DFT results

Within r²SCAN+rVV10, Fm-3m Ir(111) on P-3m1 Mg3Sb2(0001) (remark: this method failed a lab check: work of separation) is found to have a work of separation of 2.07 J/m2.
Within r²SCAN+rVV10, cubic TaC (100) on top of hexagonal Re (10-10) is found to have a work of separation of 3.79 J/m2, a minimum interfacial distance of 2.18 Å and a contact potential difference V_CPD of -1.15 eV.
cubic GaP (100) on top of orthorhombic Bi2MoO6 (100) was studied in r²SCAN+rVV10, where its work of separation equals 1.06 J/m2, its minimum interfacial distance equals 1.88 Å and its interface dipole Δ equals -0.154 eV.
fluorite-type PtIn2 (111) on top of cubic ZnSe (111)B, fit 3 was studied in r²SCAN+rVV10 (remark: this method failed a lab check: work of separation), where its work of separation equals 1.05 J/m2.
Within r²SCAN+rVV10, cubic CoO (100) on top of cubic CrN (100) is found to have a work of separation of 3.04 J/m2, a minimum interfacial distance of 2.09 Å and an interface dipole Δ of -0.669 eV.
Within r²SCAN+rVV10, B1 LiF (100) on top of cubic Si (110), fit 4 is found to have a work of separation of 0.225 J/m2, a minimum interfacial distance of 1.72 Å and an interface dipole Δ of -1.87 eV.
monoclinic BiVO4 (010) on top of orthorhombic Bi2TeO6 (010) was studied in r²SCAN+rVV10, where its work of separation equals 1.58 J/m2, its minimum interfacial distance equals 2.31 Å and its interface dipole Δ equals 0.101 eV.
Fm-3m TiN(100) on Pnnm CaCl2(100) was studied in r²SCAN+rVV10 (remark: this method failed a lab check: work of separation), where its work of separation equals 0.256 J/m2.
Within r²SCAN+rVV10, R-3m PtCoO2(0001) on R-3c Al2O3(01-12), fit 3 (remark: this method failed a lab check: work of separation) is found to have a work of separation of 3.04 J/m2.
Within r²SCAN+rVV10, antifluorite Rh2P (100) on top of cubic CdSe (100) (remark: this method failed a lab check: work of separation) is found to have a work of separation of 2.16 J/m2.
Fm-3m BaO(100) on Pm-3m KMnF3(100) was studied in r²SCAN+rVV10, where its work of separation equals 0.822 J/m2, its minimum interfacial distance equals 2.03 Å and its interface dipole Δ equals -1.51 eV.
Within r²SCAN+rVV10, hexagonal Yb3Si5 (10-10) on top of 4H-CdBr2 (0001) [4H polytype] (remark: this method failed a lab check: work of separation) is found to have a work of separation of 0.357 J/m2.
Within r²SCAN+rVV10, cubic NaF (100) on top of cubic FeSi (100) is found to have a work of separation of 0.776 J/m2, a minimum interfacial distance of 2.15 Å and an interface dipole Δ of -2.23 eV.
Mo (110) on a WC-terminated W2C (110) substrate was studied in r²SCAN+rVV10, where its work of separation equals 5.21 J/m2, its W_ad (capped at 2γ_metal) equals 5.21 J/m2, its Young contact angle θ_Y equals 57.0 degrees and its interfacial distance equals 1.55 Å.
face-centered cubic Pt (111) on top of fcc Ni (111), fit 2 was studied in r²SCAN+rVV10, where its work of separation equals 4.35 J/m2, its minimum interfacial distance equals 2.41 Å and its contact potential difference V_CPD equals 0.875 eV.
Within r²SCAN+rVV10, Fm-3m TiC(100) on P63/mmc Pt2B(0001) is found to have a work of separation of 2.90 J/m2, a minimum interfacial distance of 2.15 Å and a contact potential difference V_CPD of -0.845 eV.
Within r²SCAN+rVV10, 2L-SiAs2 is found to have a work of separation of 0.295 J/m2, a shear stiffness per unit area of 14.1 GPa/nm and a z_min(upper-layer nuclei) − z_max(lower-layer nuclei) of 1.44 Å.
Within r²SCAN+rVV10, α-GaF3 (10-14) on top of cubic NaCl (110) is found to have a work of separation of 0.785 J/m2, a minimum interfacial distance of 2.21 Å and an interface dipole Δ of 2.30 eV.
Within r²SCAN+rVV10, rhombohedral BaSiF6 (10-10) on top of monoclinic HfZrO4 (001) [ferroelectric hafnia (100)] is found to have a work of separation of 0.679 J/m2, a minimum interfacial distance of 2.31 Å and an interface dipole Δ of -0.749 eV.
Within r²SCAN+rVV10, cubic NaBr (100) on top of cubic AlAs (110) is found to have a work of separation of 0.223 J/m2, a minimum interfacial distance of 2.61 Å and an interface dipole Δ of -0.886 eV.
Within r²SCAN+rVV10, cubic SrF2 (111) on top of cubic BAs (111)B, fit 2 is found to have a work of separation of 0.273 J/m2, a minimum interfacial distance of 3.18 Å and an interface dipole Δ of -0.465 eV.
Im-3m V(110) on C2/m Gd3BiO3(20-1) was studied in r²SCAN+rVV10 (remark: this method failed a lab check: work of separation), where its work of separation equals 2.59 J/m2.
Within r²SCAN+rVV10, trigonal Ti2O (0001) on top of hexagonal C (0001), fit 2 is found to have a work of separation of 2.36 J/m2, a minimum interfacial distance of 2.20 Å and a contact potential difference V_CPD of 0.536 eV.
Fm-3m CaF2(110) on P21/c La2Si2O7(011) was studied in r²SCAN+rVV10, where its work of separation equals 1.33 J/m2, its minimum interfacial distance equals 2.24 Å and its interface dipole Δ equals 0.726 eV.